DFT results

Crystal  Symmetry  Theory  Remark  E_form [eV atom⁻¹]
AlGa2In2P5  R3m  LDA  -  -0.4
Sc3InO  Pmmm  rev-vdW-DF2  -  -1.5
ThCaRbCsSe4  P2/m  PET-MAD-S 1.6+D3(BJ) (machine-learned potential)  -  -2.0
CoTi5  P4/mmm  HSE06  -  -0.1
Pt2RhTi3  P4/mmm  TM  -  -0.8
Al9WNbHf  Fmm2  PBEsol  -  -0.3
MgLaNi2Zn2  P-3m1  PBEsol  -  -0.3
Ga2ZnCaSi  Imm2  mBEEF  doubtful: it includes the strain energy of another functional's geometry  -0.3
PtPd5Ge3  Amm2  r²SCAN+rVV10  doubtful: it includes the strain energy of another functional's geometry  -0.5
Ga4InAgTeS3Se4  Cm  PBEsol  -  -0.5
MgB2O4  Cccm  PBEsol+D3(BJ)  doubtful: it includes the strain energy of another functional's geometry  -2.5
In2Mg  C2/c  HSE06  doubtful: it includes the strain energy of another functional's geometry  -0.1
InMgCa  P4/nmm  r²SCAN+SOC  -  -0.4
SnLiY2  P4/mmm  PBEsol  -  -0.5
B2Al2N3As  Pmm2  LAK  doubtful: it includes the strain energy of another functional's geometry  -0.5
AgHf  P21/m  r²SCAN+SOC  doubtful: it includes the strain energy of another functional's geometry  0.1
ZnLa2Ca2  Cmcm  vdW-DF3-opt1  -  -0.1
VCoGe  F-43m  LAK  -  -0.2
HRhSe2  Pmn21  r2SCAN  doubtful: it includes the strain energy of another functional's geometry  -0.3
AlGaCu2S3Se  P1  r2SCAN  -  -0.8
Ag2HgGeTe4  I-42m  HSE06  -  -0.2
Al4ZnCdO8  F-43m  r2SCAN  -  -2.8
Sr2Cd2SiGe  P4mm  rSCAN  doubtful: it includes the strain energy of another functional's geometry  -0.4
BaAg2Te2  I4/mmm  PET-OMat-S+D3(BJ) (machine-learned potential)  -  -0.7